Computed values

Sc4P3Se (Pm-3m) by MS1 → volume 19.4 Å³/atom
Mg3La4Sc, film with its surfaces parallel to the (110) planes, thickness t ≈ 11 Å by HSE03 → calculated band gap 0.00 eV
tetragonal Hf5N4 (I4/m) by HSE12 → calculated band gap 0.00 eV
tetragonal Pt3Ag2 (I4/mmm), (110) surface, film 5.9 angstroms in thickness by r2SCAN → average DOS within approximately ±0.2 eV of the Fermi level 1.019 states/eV per atom
monoclinic SnGeBi4Se8 (Cm), nanosheet, 2-layer-thick film by vdW-DF2 → energy of cleavage 0.31 J/m²
tetragonal NiCu3 (P4/mmm), V_Ni⁰, Ni-rich environment, 32 atoms per supercell by BEEF-vdW (remark: doubtful: it includes the strain energy of another functional's geometry) → E_form 0.96 eV
tetragonal InGa4As2Sb3 (I-4m2) by r2SCAN → lattice constant a 4.257 Å, cell parameter along the c axis 30.32 Å
rhombohedral Al7P2As3Sb2 (R3m), C_P (site 2 of 2), 1 out of 8 by optPBE-vdW (remark: doubtful: the moment doesn't fit the electron count, so bands are partly filled on this k-mesh) → calculated widest DOS gap near the Fermi level E_F 0.406 eV, calculated ε(lowest unoccupied) − ε(highest occupied) 0.000 eV
rhombohedral RbLi2AsCl6 (R-3) by r2SCAN (remark: doubtful) → hole effective mass m_h* harmonically averaged over directions 4.086 m0
rhombohedral RhPt3Al4 (R3), Zn_Pt, 1 out of 12 by PBEsol → average DOS within approximately ±0.4 eV of the Fermi level 0.354 states/eV per atom
InGa2N2As (Imm2), neutral As vacancy, 30-atom cell, from the pure elements by PET-OMat-S (machine-learned potential) → E_form -1.07 eV
rhombohedral La8SnBi4Te3 (R-3m), Mo_Bi (site 1 of 2), 1 out of 8 by PBEsol → average DOS within approximately ±0.4 eV of the Fermi level 0.506 states/eV per atom
tetragonal RuRh2Co (P4/mmm) by r2SCAN → average DOS within approximately ±0.4 eV of the Fermi level 0.989 states/eV per atom, spin polarization ratio near the Fermi energy -24.15 %, max. atomic spin moment m_s 2.186 μ_B
cubic Ta4InSe4S4 (F-43m), (001) surface, film 10.4 angstroms in thickness by r2SCAN → calculated band gap 0.00 eV
cubic NaAu3TiTe4 (P-43m) by PBEsol → VRH shear modulus G 5.13 GPa, modulus of elasticity (Hill average) 14.79 GPa, c11 56.31 GPa, c12 35.16 GPa
monoclinic GeSi4C2 (Cm), Ge_i⁰, simulation box of 42 atoms by PBEsol (remark: doubtful: the cell isn't fully relaxed) → average DOS within approximately ±0.4 eV of the Fermi level 0.203 states/eV per atom
tetragonal ordered In0.75Ga0.25As (P-4m2), In_Ga⁰, relative to the pure elements, supercell of 32 atoms by vdW-DF3-opt2 (remark: doubtful: it includes the strain energy of another functional's geometry) → E_form 0.20 eV
monoclinic Cu2HgIn2S5 (Cm) by PBEsol → volume 21.6 Å³/atom
trigonal Pt2PdTe3Se3 (P31m) by HSE06+D3(BJ) → ΔH_f -0.45 eV per atom
cubic ordered Mn3Si0.75Ge0.25 (Pm-3m) by HSE06 (remark: doubtful: the run may have ended in a false, metastable or unconverged electronic or spin state) → volume 11.0 Å³/atom
monoclinic WSn3S5Se3 (Cm), V_Se⁰ (site 2 of 3), simulation box of 24 atoms by r2SCAN → mean outward relaxation of the nearest neighbours around the defect 0.034 Å, largest atomic shift in the host crystal 0.216 Å
NH4At (P-43m), (110) surface, 15.4 Å film by HSE06 → VBM depth below vacuum 5.44 eV
orthorhombic FeGaGe (Fddd) by LDA → average DOS within approximately ±0.4 eV of the Fermi level 0.515 states/eV per atom, spin polarization ratio near the Fermi energy -21.33 %, max. atomic spin moment m_s 1.403 μ_B
ScBiSb2S6 (Cm) by LDA → hole effective mass m_h* harmonically averaged over directions 0.407 m0
tetragonal Mg5Zn4Al4 (I4/m), (101) surface, film 7.6 angstroms in thickness by PET-OMAD-S (machine-learned potential) → surface energy per unit area 0.87 J/m²
rutile SnO2 (P42/mnm), (101) surface, 8.0 Å film by HSE12 → calculated band gap 2.71 eV; vs observed: bulk SnO2 (tetragonal, P42/mnm): band gap 3.6 eV
trigonal CsYMnBr6 (P312) by MACE-MPA-0 (machine-learned potential) → VRH shear modulus G 5.97 GPa, modulus of elasticity (Hill average) 15.85 GPa, c11 32.68 GPa, c12 18.57 GPa, c13 9.76 GPa, c33 14.44 GPa
orthorhombic Cu2HgSiSe4 (Pmn21), Te_Hg, 1 out of 4 by r2SCAN → lattice constant a 8.067 Å, b-axis length 6.782 Å, cell parameter along the c axis 6.686 Å, ⟨d⟩ from the doped site to its 4 NNs 2.731 Å, volume change per atom 1.496 %
orthorhombic Zr2CoNiPd2Ge3 (Amm2) by rSCAN (remark: doubtful: it includes the strain energy of another functional's geometry) → ΔH_f -0.57 eV per atom
rhombohedral AlBiS2 (R-3m) by r2SCAN → calculated band gap 0.00 eV
tetragonal Cs2KInBr4 (I4/mmm) by PBEsol → effective mass of electrons 0.53 m0
tetragonal V4MoMn5 (P4/mmm) by PBEsol → ΔH_f -0.24 eV per atom